1. single Na atom adsorbed on Rh(100): RPBE (remark: the same calculation in r2SCAN+rVV10 missed its lab check on metal adatoms) adatom adsorption energy, E_ads = E(slab+atom) − E(slab) − E(atom) -2.252 eV
2. AlN:Be,Sn (8.33 and 8.33 cat%, respectively), layered hexagonal structure with the layers fixed flat, no applied stress, one SQS realization with cell contents Al40Be4Sn4N48: DFT (PBEsol) (remark: not checked against measurements) a-axis lattice parameter 3.295 Å, lattice constant c 4.280 Å
3. zinc-blende SiGe, Ag(Si), ordered alloy, total magnetic moment 2 μB for q = +1 and 1 μB for q = 0: HISS (remark: the spin is unsure; such values missed their lab check) PL band width W(0 K) for electron capture by the +1 state 0.07 eV, spectral width of the emission at T = 0 K (h⁺ capture, initial q = 0) 0.07 eV
4. mono-H-terminated Si(110), one H per top-layer Si, etch step (*Si)(*SiH)SiI2 + I(g) → (*Si)SiI3 + *SiH• (I• breaking the Si-Si chain bond; once the site has reacted with 1 HI), 1.25 nm² surface cell: r²SCAN+rVV10 (remark: not checked against measurements; other bonds change too; without the halogen atom's spin-orbit coupling) reaction energy with the separated reactants as the zero of energy -1.74 eV